Simulation summary

Li2Mg2CS (space group P4mm) | WC | conduction-band effective mass 0.19 m_e
Li4AgBr5 (lithium silver bromide) (space group I4/mmm), at p = 1 GPa | GGA-PBE | conduction-band effective mass 0.39 m_e
Li-Hg-Cd compound LiHg6Cd (space group P4/mmm) | LAK (remark: doubtful: it includes the strain energy of another functional's geometry) | ΔEf 0.3 eV atom⁻¹
TaNb2C3 (tantalum niobium carbide) (space group Immm) | PET-MAD-S 1.6 (machine-learned potential) (remark: without LO-TO splitting) | highest phonon wavenumber at q = 0 (without LO–TO splitting) 585 cm^-1
Au2O3Cl (space group R-3m) | SevenNet-0 (machine-learned potential) | bulk modulus B0 65 GPa
LiSbCrO4 (space group P4_322) | PBE+U | ΔEf -2.0 eV atom⁻¹
YInGa2O6 (yttrium indium gallium oxide) (space group P-3m1) | MACE-MPA-0 (machine-learned potential) | lowest Γ-point phonon frequency excluding acoustic modes (imaginary reported as negative) 90.40 cm^-1
Co3NiSi8 (cobalt nickel silicide) (space group C2/m) | PET-OMat-S (machine-learned potential) | average volume per atom 13 Å^3/atom